Calculated properties

At the HSE06 hybrid DFT level, Hg4 S6 Si1 in Cc shows a theoretical smallest direct gap of 1.30 eV and a theoretical electronic band gap Eg with SOC included of 1.27 eV.

According to r2SCAN meta-GGA, the (310) γ-Ti3O5 surface has an E_surf of 1.21 J m-2.

According to HSE06 hybrid DFT, Cl4 Rb2 Sr1 in Pbam has a theoretical smallest direct gap of 6.31 eV and a theoretical electronic band gap Eg with SOC included of 6.28 eV.

At the r2SCAN meta-GGA level, K1 O3 in I4/mcm shows a largest atom-resolved magnetic moment of 0.30 Bohr magnetons, a magnetization of 0.00 T and an energy by which FM order is favored over the best competing order of -2 meV per magnetic atom.

At the r2SCAN meta-GGA level, C3 Ho2 Ta2 in C2/m shows a bulk modulus K of 167 GPa.

According to HSE06 hybrid DFT, Ag1 P2 in P2_1/c has a magnetic moment of 0.00 μB/atom.

At the r2SCAN meta-GGA level, the (131) surface of V3Mo2B6 in Cmmm shows an E_surf of 2.88 J m-2.

According to r2SCAN meta-GGA, Cu4 Mn1 Se4 in C2/m has a bulk modulus K of 61 GPa.

At the r2SCAN meta-GGA level, Ca1 Ni3 Zn2 in P6/mmm shows a magnetic moment of 0.00 μB/atom.

At the r2SCAN meta-GGA level, AlPSe2S2 in P222 shows a magnetic moment of 0.00 μB/atom.

At the r2SCAN meta-GGA level, the (10-12) surface of V2OsC in P63/mmc shows a work function Φ of 4.20 eV.

According to HSE06 hybrid DFT, Al1 Ca1 La1 O4 in I4mm has a Young's modulus calculated with HSE06 of 234 GPa, a modulus of elasticity in shear of 92 GPa, a bulk modulus B of 169 GPa and a characteristic Debye temperature Θ of 601 K.